## Ga12 Ni1 Sc4 [Im-3m, cubic]
r2SCAN results
unscreened Drude ħω_p: 3.39 eV
ħω of the lowest plasmon: 14.69 eV
plasmonic figure of merit −ε′/ε″ at 633 nm: 0.15
fraction of incident sunlight absorbed by an opaque specimen: 34 %
daylight transmission at 10 nm thickness: 16 %
avg. Im ε_inter for λ from 800 to 2500 nm: 60

## NbWSi [Pnma]
r2SCAN results
unscreened Drude ħω_p: 4.08 eV
minimum Drude plasma frequency over polarization directions: 3.54 eV
ħω of the lowest plasmon: 21.73 eV
fraction of incident sunlight absorbed by an opaque specimen: 40 %
daylight transmission at 10 nm thickness: 20 %
spectral width of the hyperbolic regime: 0.00 eV

## Pd1 Rh1 Sn1 Zn1 [I-4m2, tetragonal]
r2SCAN results
unscreened Drude ħω_p: 6.43 eV
minimum Drude plasma frequency over polarization directions: 5.41 eV
ħω of the lowest plasmon: 15.32 eV
plasmonic figure of merit −ε′/ε″ at 633 nm: 0.06
fraction of incident sunlight absorbed by an opaque specimen: 41 %
daylight transmission at 10 nm thickness: 40 %

## Hf6In5Sb [Cmmm]
r2SCAN results
unscreened Drude ħω_p: 4.64 eV
minimum Drude plasma frequency over polarization directions: 3.34 eV
ħω of the lowest plasmon: 14.68 eV
fraction of incident sunlight absorbed by an opaque specimen: 42 %
daylight transmission at 10 nm thickness: 24 %
spectral width of the hyperbolic regime: 0.00 eV

## Ga1 Mg1 Ni1 [Imma, orthorhombic]
r2SCAN results
unscreened Drude ħω_p: 4.95 eV
minimum Drude plasma frequency over polarization directions: 3.85 eV
ħω of the lowest plasmon: 15.33 eV
plasmonic figure of merit −ε′/ε″ at 633 nm: 0.44
fraction of incident sunlight absorbed by an opaque specimen: 38 %
daylight transmission at 10 nm thickness: 30 %

## Al3 Ta2 [Fdd2, orthorhombic]
r2SCAN results
unscreened Drude ħω_p: 3.47 eV
minimum Drude plasma frequency over polarization directions: 3.38 eV
ħω of the lowest plasmon: 18.79 eV
fraction of incident sunlight absorbed by an opaque specimen: 46 %
daylight transmission at 10 nm thickness: 25 %
spectral width of the hyperbolic regime: 0.00 eV

## Bi4 Sr1 Ti3 [Fmmm, orthorhombic]
r2SCAN+rVV10 results
unscreened Drude ħω_p: 2.37 eV
minimum Drude plasma frequency over polarization directions: 0.53 eV
ħω of the lowest plasmon: 15.54 eV
plasmonic figure of merit −ε′/ε″ at 633 nm: 0.00
fraction of incident sunlight absorbed by an opaque specimen: 48 %
daylight transmission at 10 nm thickness: 27 %

## Au1 Hf1 Nb2 [P4mm, tetragonal]
r2SCAN results
unscreened Drude ħω_p: 4.57 eV
minimum Drude plasma frequency over polarization directions: 4.33 eV
ħω of the lowest plasmon: 13.76 eV
plasmonic figure of merit −ε′/ε″ at 633 nm: 0.25
fraction of incident sunlight absorbed by an opaque specimen: 37 %
daylight transmission at 10 nm thickness: 22 %

## La2Pd3P4 [P-4m2]
r2SCAN results
unscreened Drude ħω_p: 3.47 eV
minimum Drude plasma frequency over polarization directions: 2.59 eV
ħω of the lowest plasmon: 15.77 eV
fraction of incident sunlight absorbed by an opaque specimen: 55 %
daylight transmission at 10 nm thickness: 36 %
spectral width of the hyperbolic regime: 0.00 eV

## Ca2 La1 Y1 [P4mm, tetragonal]
r2SCAN results
unscreened Drude ħω_p: 1.97 eV
minimum Drude plasma frequency over polarization directions: 1.43 eV
ħω of the lowest plasmon: 9.66 eV
plasmonic figure of merit −ε′/ε″ at 633 nm: 0.54
fraction of incident sunlight absorbed by an opaque specimen: 37 %
daylight transmission at 10 nm thickness: 34 %

## Ga4 In3 Sn4 [Amm2, orthorhombic]
r2SCAN results
unscreened Drude ħω_p: 6.47 eV
minimum Drude plasma frequency over polarization directions: 5.57 eV
ħω of the lowest plasmon: 12.64 eV
plasmonic figure of merit −ε′/ε″ at 633 nm: 1.9
fraction of incident sunlight absorbed by an opaque specimen: 12 %
daylight transmission at 10 nm thickness: 11 %

## Cu1 P2 Pa1 [I4/mmm, tetragonal]
r2SCAN results
unscreened Drude ħω_p: 2.95 eV
minimum Drude plasma frequency over polarization directions: 1.32 eV
ħω of the lowest plasmon: 17.96 eV
fraction of incident sunlight absorbed by an opaque specimen: 48 %
daylight transmission at 10 nm thickness: 18 %
spectral width of the hyperbolic regime: 0.00 eV